Calculated properties

DFT (r2SCAN) predicts that Ag3BiS3 (R3c) has an E above hull of 16 meV per atom, a cohesive energy of 3.04 eV/atom, a density ρ of 6.54 g/cm^3 and a formation energy with SOC of -0.185 eV/atom. r2SCAN+rVV10 gives LaCeI5 (#11) an E above hull of 0.0 meV per atom, a cohesive energy of 3.95 eV/atom, a density ρ of 5.42 g/cm^3 and a formation energy with SOC of -1.666 eV/atom.